| Crystal | Space group | Theory | Remark | Result |
|---|---|---|---|---|
| AlGePo | R-3m | r2SCAN+rVV10 | - | hole mass in the heaviest direction 0.85 mₑ; holes' distance to the next band at their edge 0.68 eV; electrons' least distance to the next band, among the states near their edge 0.92 eV; holes' least distance to the next band, among the states near their edge 0.59 eV; mean mass of the heavier carrier 0.22 mₑ; contrast between the electrons' and the holes' directions 22.0 |
| α-molybdenum ditelluride | - | r2SCAN+rVV10 | - | hole mass in the heaviest direction 1.88 mₑ; holes' distance to the next band at their edge 0.50 eV; electrons' least distance to the next band, among the states near their edge 0.42 eV; holes' least distance to the next band, among the states near their edge 0.04 eV; mean mass of the heavier carrier 1.35 mₑ; contrast between the electrons' and the holes' directions 1.7 |
| Rb2SeCl4 | P4/mmm | r2SCAN+rVV10 | - | hole mass in the heaviest direction 44.41 mₑ; holes' distance to the next band at their edge 1.47 eV; electrons' least distance to the next band, among the states near their edge 0.71 eV; holes' least distance to the next band, among the states near their edge 1.37 eV; distance from the electrons' edge to the other spin's 0.00 eV; distance from the holes' edge to the other spin's 0.00 eV |
| Cd1 Ge2 O6 Zn1 | Pbca, #61 | r2SCAN | or more | hole mass in the heaviest direction 50 mₑ |
| Cl2 Nb1 S2 | C2/m, #12 | r2SCAN | - | hole mass in the heaviest direction 13.38 mₑ; holes' distance to the next band at their edge 1.12 eV; electrons' least distance to the next band, among the states near their edge 0.42 eV; holes' least distance to the next band, among the states near their edge 0.83 eV; distance from the electrons' edge to the other spin's 0.00 eV; distance from the holes' edge to the other spin's 0.00 eV |
| Mg2RuH6 | Fm-3m | r2SCAN | - | hole mass in the heaviest direction 8.69 mₑ; holes' distance to the next band at their edge 0.41 eV; electrons' least distance to the next band, among the states near their edge 2.38 eV; holes' least distance to the next band, among the states near their edge 0.00 eV; complexity factor of the holes 8.9 |
| TaNbO4Cl2 | Pm | a calculation of effective masses (r2SCAN on HSE06+D3's structure, without spin-orbit coupling) | - | hole mass in the heaviest direction 5.83 mₑ; holes' distance to the next band at their edge 0.47 eV; electrons' least distance to the next band, among the states near their edge 0.49 eV; holes' least distance to the next band, among the states near their edge 0.02 eV |
| Mo1 N4 Zn3 | Pmn2₁, #31 | r2SCAN | - | hole mass in the heaviest direction 2.02 mₑ; holes' distance to the next band at their edge 0.46 eV; electrons' least distance to the next band, among the states near their edge 0.00 eV; holes' least distance to the next band, among the states near their edge 0.39 eV |
| Cl1 P1 Si1 | P3̄m1, #164 | r2SCAN+rVV10 | - | hole mass in the heaviest direction 3.51 mₑ; holes' distance to the next band at their edge 0.00 eV; electrons' least distance to the next band, among the states near their edge 0.07 eV; holes' least distance to the next band, among the states near their edge 0.00 eV; limited density-of-states mass of the electrons 1.69 mₑ |
| Cr1 Li1 S2 | R3m, #160 | r2SCAN | - | hole mass in the heaviest direction 2.76 mₑ; holes' distance to the next band at their edge 0.07 eV; electrons' least distance to the next band, among the states near their edge 0.13 eV; holes' least distance to the next band, among the states near their edge 0.00 eV |
| Hg2O | C2/c | r2SCAN | - | hole mass in the heaviest direction 2.27 mₑ; holes' distance to the next band at their edge 0.98 eV; electrons' least distance to the next band, among the states near their edge 2.02 eV; holes' least distance to the next band, among the states near their edge 0.49 eV; distance from the electrons' edge to the other spin's 0.00 eV; distance from the holes' edge to the other spin's 0.00 eV |
| TlBiS₂ (thallium bismuth sulfide) | Fd3̄m, #227 | r2SCAN+rVV10 | - | hole mass in the heaviest direction 0.19 mₑ; holes' distance to the next band at their edge 0.00 eV; electrons' least distance to the next band, among the states near their edge 0.00 eV; holes' least distance to the next band, among the states near their edge 0.00 eV; mean mass of the heavier carrier 0.19 mₑ |
| CaGeTe2 | R-3m | r2SCAN+rVV10 | - | hole mass in the heaviest direction 1.09 mₑ; holes' distance to the next band at their edge 0.59 eV; electrons' least distance to the next band, among the states near their edge 0.00 eV; holes' least distance to the next band, among the states near their edge 0.43 eV; complexity factor of the holes 1.4 |
| Ruddlesden–Popper Li₂SrNb₂O₇ | I4/mmm, #139 | a calculation of effective masses (r2SCAN on HSE06's structure, without spin-orbit coupling) | - | hole mass in the heaviest direction 7.04 mₑ; holes' distance to the next band at their edge 0.10 eV; electrons' least distance to the next band, among the states near their edge 0.07 eV; holes' least distance to the next band, among the states near their edge 0.00 eV |
| LaAgTi2O6 | Fm-3m | r2SCAN | - | hole mass in the heaviest direction 2.21 mₑ; holes' distance to the next band at their edge 0.22 eV; electrons' least distance to the next band, among the states near their edge 0.00 eV; holes' least distance to the next band, among the states near their edge 0.15 eV |
| Al1 Ga2 In1 Sb4 | Pmn2₁, #31 | r2SCAN+rVV10 | - | hole mass in the heaviest direction 1.02 mₑ; holes' distance to the next band at their edge 0.13 eV; electrons' least distance to the next band, among the states near their edge 0.02 eV; mean mass of the heavier carrier 0.32 mₑ; contrast between the electrons' and the holes' directions 8.3 |